At the DFT-r2SCAN level, an O atom (bonded to 2 In and 1 Ga; 3.64 Å from the defect) at an O vacancy holding one H (charge +1; as H on metal; the missing O was bonded to 3 In; nearest metals In at 2.2 Å, In at 2.2 Å, In at 3.0 Å, Zn at 3.2 Å and In at 3.7 Å) in InGaZnO₄ in a low-density amorphous state at 4.75 g/cm³ (remark: not checked against measurements; a learned potential made the glass; without the cell's charged background, about 0.2 eV higher per unit of positive charge; with the core hole its sign may differ) shows an initial-state ΔBE(O 1s) vs. the O mean in the defect-free film of 0.01 eV and an initial-state contribution to the O 1s binding energy shift, referenced to the same atom with no defect present of 0.02 eV.

At the r2SCAN-D4//ωB97X-D3(BJ) level, gaseous Co(MeCp)(CO)2 (name: dicarbonyl(methylcyclopentadienyl)cobalt) (remark: the double hybrid and the other functionals disagree) shows an IP_vert of 7.43 eV and an adiabatic ionization energy of 7.17 eV.

At the LDA on r2SCAN+rVV10 geometries level, a freestanding (100)-oriented monoclinic HfO₂ (P21/c) thin film with a thickness of 6 cation layers (H₂O uptake: 2 per 27 Å² per face) (remark: not checked against measurements; sensitive to the arrangement of H) shows an absolute value of the vacuum-level discontinuity across the film of 0.00 eV.

According to DFT-r2SCAN, interstitial O in amorphous In-Ga-O with an In/Ga atomic ratio of 2/1 (at a site where it rests at charge 0 as a peroxide ion, with O bonded to Ga at 2.14 Å, In at 2.24 Å, In at 2.44 Å, and O bonded to Ga at 2.05 Å, In at 2.23 Å, In at 2.40 Å, In at 2.63 Å, Fermi level at the conduction band minimum, against ½O2) (remark: a learned potential made the glass; not checked against measurements, and a related check on crystals missed; a single hole may be bound too weakly; one site in one model) has an energy of formation for charge state -1 of 0.15 eV.

At the a collision-limit estimate on ωB97M-V//PBE0-D3(BJ) level, the gas-phase reaction CoEt(CO)4 → Co(CO)4 + Et (remark: not checked against measurements; unsure, as CCSD(T) disagrees) shows a log10 of the upper limit to the high-pressure-limit rate constant (s⁻¹) at 200 °C of 4.1, a log10 of the upper limit to the high-pressure-limit rate constant (s⁻¹) at 300 °C of 7.0 and a log10 of the upper limit to the high-pressure-limit rate constant (s⁻¹) at 400 °C of 8.9.

At the RPBE at r2SCAN's lattice level, an interstitial nitrogen atom in C [Fd3̄m] (charge +1, C2 but nearly C2v symmetry, local vibrational mode: the 2nd highest of 3, mostly of atoms other than the defect's N) shows a harmonic vibrational frequency of 1549 cm⁻¹.

According to r2SCAN + transition-state theory, interstitial H in amorphous Ga-Zn-O with an Ga/Zn atomic ratio of 2/1 (S8 (168-atom structural model)) (remark: a learned potential made the glass; the activation energy is too high, to judge by measurements) has a log₁₀(D / cm² s⁻¹) at 100 °C for E_F = E_CBM, including trapping at q = -1 of -18.0, a log₁₀(D / cm² s⁻¹) at 200 °C for E_F = E_CBM, including trapping at q = -1 of -14.6, a log₁₀(D / cm² s⁻¹) at 300 °C for E_F = E_CBM, including trapping at q = -1 of -12.3 and a log₁₀(D / cm² s⁻¹) at 400 °C for E_F = E_CBM, including trapping at q = -1 of -10.7.

At the ωB97M-V/SMD//B3LYP-D4 level, In–O bond cleavage in InF₂(H₂O)-OIn(OH)₂(H₂O) (a cluster model of In₂O₃) by HF in aqueous solution (with 3 extra explicit water molecules and 1 M etchant, route where the new group first attaches to the metal) (remark: this method missed its lab check; includes the metal's uptake of water; the metal may hold too few waters; forms with a further bridge, which can be much lower, were left out) shows a ΔG_RC relative to isolated reactants (T = 25 °C) of -62.5 kJ mol⁻¹, a ΔG‡(TS1) vs. separated reactants (In–F formation, 25 °C) of -46.6 kJ mol⁻¹, a relative free energy of the pre-cleavage intermediate carrying a new non-aqua ligand on the metal (25 °C, sum of isolated reactants set to zero) of -103.8 kJ mol⁻¹, a Gibbs free energy ΔG at 25 °C of the second transition state, in which the In–O bond breaks and H is transferred, referenced to infinitely separated reactants of -52.7 kJ mol⁻¹ and a Gibbs free energy change from the separated reactants to the product complex at 25 °C of -57.5 kJ mol⁻¹.

At the DFT-r2SCAN level, an O atom (bonded to 1 In and 2 Zn; 3.84 Å from the defect) at interstitial H (charge -1; as a hydroxyl; nearest metals Zn at 2.4 Å, Zn at 2.5 Å, Ga at 2.5 Å, Zn at 2.8 Å and In at 3.1 Å) in a-In–Ga–Zn–O with cation ratio In:Ga:Zn = 1:3:2 (remark: not checked against measurements; a learned potential made the glass; metals trap two of the electrons, and in HSE06 such forms are almost never as stable as charge +1; includes a lasting rearrangement of the glass; without the cell's charged background, about 0.2 eV higher per unit of positive charge; with the core hole its sign may differ) shows an initial-state ΔBE(O 1s) vs. the O mean in the defect-free film of -0.45 eV and an initial-state contribution to the O 1s binding energy shift, referenced to the same atom with no defect present of -0.08 eV.

At the DFT-r2SCAN level, an O atom (bonded to 2 In and 1 Zn; 3.32 Å from the defect) at an O vacancy holding one H (charge -1; as H on metal; the missing O was bonded to 3 In; nearest metals In at 2.0 Å, In at 2.0 Å, In at 2.2 Å, In at 3.3 Å and In at 3.8 Å) in amorphous indium-zinc oxide (2:1 In:Zn) (remark: such values missed their lab check; a learned potential made the glass; the structure isn't a minimum in HSE06; it may ionize in a larger cell; metals trap two of the electrons, and in HSE06 such forms are almost never as stable as charge +1; includes a lasting rearrangement of the glass) shows a ¹⁷O quadrupole coupling constant (C_Q) of 4.00 MHz and an asymmetry parameter η of the electric field gradient tensor of 0.52.

According to HSE06 (partly with r2SCAN force constants) + T-matrix, an interstitial platinum atom in Si (electrically neutral) (remark: not checked against measurements; from a small supercell, whose images affect the defect strongly; rough, as an atom is too loosely held to be harmonic) has a ν_res for phonon scattering of 0.33 THz.

According to r2SCAN-D4//ωB97X-D3(BJ), gaseous ReBr3 (name: rhenium tribromide) has a triplet–quintet electronic energy gap, E(triplet) − E(quintet) of 0.35 eV.

At the HSE06+D3(BJ) level, an O vacancy near the interface of an amorphous HfO₂ layer on a WSe₂ monolayer (a-HfO₂ side, 3.5 Å from interface 2, site with 4 Hf nearest neighbors) (remark: one site in one model; one charge is only metastable; a lower structure may be missing; this method missed its lab check) shows a CTL (+2/0) referenced to the VBM of single-layer WSe₂ of 2.02 eV, a transition level below conduction band of monolayer WSe2 (+2/0) of -0.28 eV, a thermodynamic transition level ε(+2/0) relative to the valence band maximum of amorphous HfO₂ of 4.32 eV and an E_C − E_t (+2/0, a-HfO₂) of 1.23 eV.

According to r2SCAN+rVV10, AlN(10-10), with one F on each top Al and one H on each top N, after adsorbing 4.3 HF per nm² (simulation cell with a 0.93 nm² cross-section parallel to the surface) (remark: a rebuilt layer, which a real surface needn't reach) has a VBM of the upper half of the slab vs. vacuum of -6.91 eV and a conduction band edge of the slab's upper half on the absolute (vacuum) scale of -2.50 eV.

At the ωB97M-V//r2SCAN+rVV10 level, HCl adsorbed on GaN(0001), with three F for every four top Ga atoms (coverage 0.95 per nm², intact) (remark: not checked against measurements; the slab has an unscreened polarization field; at best metastable, as a reacted form is lower in r2SCAN+rVV10) shows an E_ads (negative for stable adsorption) of -0.17 eV.

At the PBEsol ΔSCF on r2SCAN+rVV10 geometries level, a surface Mg atom (bonded to H and 5 O; 0.1 Å above the adsorbate-free surface's top heavy atom; one of 3 alike) beside reacted trisilylamine (rearranged) on clean (100) surface of MgO (θ = 0.71 nm⁻²) (remark: its lab check passed, but had no case like this; other products may be lower) shows a Mg 2p3/2 chemical shift referenced to the substrate's own Mg 2p3/2 line of 0.40 eV.

At the scalar-relativistic r2SCAN level, the lithium–gallium neutral-atom pair in isolation (most stable electronic state found, E = 0 for the dissociated atoms) (remark: not checked against measurements) shows an E_int at R = 0.3 Å of 770.6 eV, an E_int at R = 0.35 Å of 530.9 eV, an E_int at R = 0.4 Å of 382.6 eV, an E_int at R = 0.45 Å of 284.7 eV, an E_int at R = 0.5 Å of 215.8 eV and an E_int at R = 0.6 Å of 126.5 eV.

At the PBEsol ΔSCF on r2SCAN+rVV10 geometries level, an O atom (in C4H11OSi; bonded to C and Si; accepting an H bond from O) of the adsorbed product of the step O-H* + SiMe3(OEt) → O-SiMe2(OEt)* + CH4 on OH-terminated amorphous SiO₂ (4.1 OH nm⁻²) (θ = 0.69 nm⁻²) (remark: not checked against measurements; one small patch, and a learned potential made the glass; the surface is metastable, as it has a lower form; the product may have lower forms) shows a core-level O 1s binding-energy shift (relative to O bonded to C and Si in gaseous SiMe3(OEt)) of 0.59 eV.

According to DFT-r2SCAN, an arsenic-for-silicon substitution in β-Si₃N₄ (in the q = +1 charge state) has a smallest eigenvalue of the on-site force-constant matrix of As of 37.5 eV/Å², an As self-force constant in the principal direction of intermediate stiffness of 41.2 eV/Å² and a largest eigenvalue of the on-site force-constant matrix of As of 44.4 eV/Å².

At the CCSD(T)//ωB97X-D3(BJ) level, the gas-phase dissociative electron attachment e⁻ + OCH3 → CH3⁻ + O (parent molecule: methoxy radical) (remark: not checked against measurements) shows an E_th (thermochemical, 0 K) of 3.71 eV.

At the r2SCAN+rVV10 level, the antipolar Pbca phase of HfO₂ with 6.25% Ce substitution on the cation sublattice (in-plane lattice fixed to the polar phase's (001) plane at -2% biaxial strain, most stable orientation of this phase, one Hf₃₀Ce₂O₆₄ special quasirandom structure) (remark: not checked against measurements) shows a total energy difference with respect to the Pca2_1 ferroelectric film of -45.2 meV per formula unit.

At the DFT-PBEsol level, Ti migration by the vacancy mechanism in W [Im-3m] (path: the lowest for long-range travel, on W's site, paired with a vacancy of W) (remark: a rival form or path lies close; this method missed its lab check) shows a migration energy E_m at ΔV/V_0 = -1.5% (hydrostatic) of 1.818 eV, a migration energy E_m at ΔV/V_0 = +1.5% (hydrostatic) of 1.756 eV, a diffusion barrier with -2% equibiaxial strain applied in the (110) plane (most favourable orientation) of 1.717 eV, a diffusion barrier with +2% equibiaxial strain applied in the (110) plane (most favourable orientation) of 1.634 eV, an E_m under [100] uniaxial stress at -1% strain (most favourable orientation) of 1.784 eV and an E_m under [100] uniaxial stress at +1% strain (most favourable orientation) of 1.769 eV.

At the PBE0-D3(BJ) level, the gas-phase reaction Hf(NEt2)4 + H2S → Hf(NEt2)3(SH) + HNEt2 shows a transition-state imaginary wavenumber (magnitude) of 466 cm⁻¹, a r‡(S···H), breaking of 1.510 Å, a r‡(Hf···N), breaking of 2.141 Å, a forming N-H bond length in the transition state of 1.492 Å and a forming Hf-S bond length in the transition state of 3.265 Å.

At the DFT-HSE06 level, a Ga dangling bond (backed by two As and one O) with added H near the interface of Al2O3 on Ga-terminated GaAs(001) (depth 0.5 Å in GaAs from interface 2, between its lower cation-terminated (001) face and Al₂O₃) (remark: one site in one model; a lower structure may be missing; not checked against measurements) shows an energy change upon passivation, with atoms supplied by or released as H₂ molecules and the Fermi energy at the center of the GaAs bandgap (negative when exothermic) of -0.72 eV.